We ran r2SCAN, of the electrons alone, at long wavelengths on Cs3GaF6 (space group I4/m, no. 87) and found that its refractive index is 1.497 and its birefringence is 0.007. We ran HSE06 on CsIBr2 (space group R-3m, no. 166) and found that its calculated least direct gap is 3.04 eV.